Computed values

compound, symmetry, case, theory, result
cubic Mn₃P₆Pd₂₀(110), No. 225, -, r2SCAN, specific surface energy 1.37 J/m^2
paraelectric tin hexathiohypodiphosphate, -, -, HSE06, computed minimum direct band gap 2.40 eV
tetragonal Ag₂CdSnTe₄(101), No. 82, -, r2SCAN, specific surface energy 0.27 J/m^2
orthorhombic AsBiCa₂O₆, No. 36, -, HSE06, enthalpy of formation -2.16 eV per atom
Cs3AuSn4, Pmmn, -, r2SCAN, computed band-gap energy 0.88 eV
tetragonal As₂OSrTi₂, No. 123, -, PBEsol, net spin moment 0.00 Bohr magnetons per atom
tetragonal Ga₂SSi, No. 115, -, r²SCAN+rVV10, volume per atom 21.4 Å^3/atom
monoclinic CaLaMgO₆Ta, No. 4, -, r2SCAN, mass density 6.46 g/cc; energy relative to the most stable decomposition products -27 meV/atom; cohesion energy 6.68 eV per atom
trigonal Cd₂SSe, No. 156, -, HSE06+D3, volume per atom 26.1 Å^3/atom
monoclinic aluminum orthoniobate, No. 12, -, r2SCAN, net spin moment 0.00 Bohr magnetons per atom
triclinic CaO₄Ru, No. 2, -, r2SCAN, volume per atom 13.9 Å^3/atom
rhombohedral Ru₂S₃Se, No. 148, "temperature: 600, bands: hse06, carriers: electrons, doping: 19", r²SCAN's bands fitted to HSE06's (with spin-orbit coupling), "HSE06 band gap of the underlying bands, including spin–orbit coupling 1.36 eV"